compound; space group; case; theory; remark; surface energy [J/m2]
hexagonal CsMo3Te3; P63/m, No. 176; (10-10) surface, 8.7 Å thick film; rev-vdW-DF2; doubtful: it includes the strain energy of another functional's geometry; 0.24
monoclinic Sc5GeS5; C2/m, No. 12; (100) surface, 11.0 Å thick film; r2SCAN; -; 1.58
Ti3Ru4Al; I4/mmm; (100) surface, 4.3 Å film; PBEsol; -; 2.69
orthorhombic TiNb2Mo3; Amm2, No. 38; (010) surface, 11.4 Å thick film; PBEsol; -; 2.65
CoNiZnGe; F-43m; (110) surface, 8.1 Å film; r2SCAN; -; 1.31
trigonal InAl3N2As2; P3m1, No. 156; (11-20) surface, 5.5 Å thick film; PET-OMat-S (machine-learned potential); -; 0.54
rhombohedral PbSnO3 (lead metastannate); R-3c, No. 167; (11-20) surface, 11.6 Å thick film; PET-MAD-S 1.6 (machine-learned potential); -; 1.18
Tl2PtCl6; Fm-3m; (111) surface, 5.6 Å film; PET-OMat-S (machine-learned potential); -; 0.03
cubic MgYNiCu; F-43m, No. 216; (110) surface, 9.2 Å thick film; HISS+SOC; doubtful: it includes the strain energy of another functional's geometry; 1.00
tetragonal SrHfIr2Al; I-4m2, No. 119; (100) surface, 8.5 Å thick film; HSE06; doubtful: it includes the strain energy of another functional's geometry; 1.39
tetragonal NaAgC2; P4/mmm, No. 123; (110) surface, 10.5 Å thick film; PET-OMAD-S (machine-learned potential); -; 0.15
monoclinic Mg6Pt5Ag; P2/m, No. 10; (001) surface, 20.5 Å thick film; r2SCAN; -; 1.29
CoPt4; I4/m; (110) surface, 8.6 Å film; r2SCAN; doubtful: it includes the strain energy of another functional's geometry; 2.23
tetragonal SrCo2Ga2; I4/mmm, No. 139; (100) surface, 8.3 Å thick film; PBEsol; -; 1.43
tetragonal MgW4Ir5; P4/mmm, No. 123; (110) surface, 7.9 Å thick film; r²SCAN+D3(BJ); doubtful: it includes the strain energy of another functional's geometry; 3.79
tetragonal Ti4FeRh; P4/mmm, No. 123; (101) surface, 11.4 Å thick film; BEEF-vdW; doubtful: it includes the strain energy of another functional's geometry; 2.31